Calculated properties

HfIrCu4 [F-43m]
functional: r2SCAN+SOC
electronic DOS in a window of about ±0.4 eV centered on the Fermi energy: 0.593 states/eV per atom

lanthanum nickel gallium germanide (La2Ni3GaGe4) [P-4m2, no. 115], neutral antisite gallium on the lanthanum sublattice, supercell size: 30 atoms
functional: r²SCAN
electronic DOS in a window of about ±0.4 eV centered on the Fermi energy: 0.425 states/eV per atom

molybdenum vanadium selenide (MoV3Se8) [Pm, no. 6]
functional: rVV10
electronic DOS in a window of about ±0.4 eV centered on the Fermi energy: 0.514 states/eV per atom
spin polarization around the Fermi energy: -14.58 %
largest local spin magnetic moment μ_spin: 0.933 Bohr magnetons

CFe2PSc [Cmcm, no. 63]
functional: r²SCAN
electronic DOS in a window of about ±0.4 eV centered on the Fermi energy: 0.543 states/eV per atom

La6PSb5 [C2/m, no. 12], yttrium replacing lanthanum (site 2 of 2), substitution level 1/18
functional: r2SCAN+SOC
electronic DOS in a window of about ±0.4 eV centered on the Fermi energy: 0.139 states/eV per atom

La5Rh2Ge [Fmmm], Ga substituting for Ge, 1 in 4
functional: r²SCAN
electronic DOS in a window of about ±0.4 eV centered on the Fermi energy: 0.878 states/eV per atom

hafnium germanide (Hf5Ge3) [P63/mcm, no. 193], indium replacing hafnium (8-fold site), substitution level 1/20
functional: r²SCAN
electronic DOS in a window of about ±0.4 eV centered on the Fermi energy: 0.493 states/eV per atom

intermetallic Ba6NiCu [P-31c, no. 163], cobalt replacing nickel, substitution level 1/4
functional: HSE
electronic DOS in a window of about ±0.4 eV centered on the Fermi energy: 0.774 states/eV per atom

ytterbium copper antimonide (YbCuSb) [P63/mmc, no. 194], palladium replacing copper, substitution level 1/8
functional: HSE
remark: doubtful
electronic DOS in a window of about ±0.4 eV centered on the Fermi energy: 0.242 states/eV per atom

intermetallic TiTaCr4 [F-43m, no. 216], neutral vacant titanium site, supercell size: 24 atoms
functional: HSE
electronic DOS in a window of about ±0.4 eV centered on the Fermi energy: 0.494 states/eV per atom

intermetallic NbNi2Zn3 [P4/mmm, no. 123]
functional: HSE
electronic DOS in a window of about ±0.4 eV centered on the Fermi energy: 0.352 states/eV per atom

intermetallic MnAuCu6 [P-6m2, no. 187], neutral antisite manganese on the copper sublattice (site 1 of 2), supercell size: 24 atoms
functional: WC
remark: not the ground state
electronic DOS in a window of about ±0.4 eV centered on the Fermi energy: 0.459 states/eV per atom
spin polarization around the Fermi energy: -30.24 %
total spin moment m_s of the cell: 15.81 Bohr magnetons
largest local spin magnetic moment μ_spin: 3.750 Bohr magnetons